DFT results

At the PBEsol ΔSCF on r²SCAN+rVV10 geometries level, a V atom (in C3H7O2V; bonded to 2 O, and to 2 O of the surface) of the adsorbed product of the step O-H* + O-VO(OiPr)2* → (O)2VO(OiPr)* + iPrOH (earlier: VO(OiPr)3 binds at O-H and loses OiPr as iPrOH) on amorphous SiO₂ with 4.1 OH groups/nm² (coverage 0.69 per nm²) (remark: not checked against measurements; one small patch, and a learned potential made the glass; the surface is metastable, as it has a lower form; the product may have lower forms; less sure, as electrons probably drifted into a level that the hole pulls down; less sure for a transition metal in a compound) shows a core-level V 2p3/2 binding-energy shift (relative to V bonded to 4 O in gaseous VO(OiPr)3) of 1.14 eV.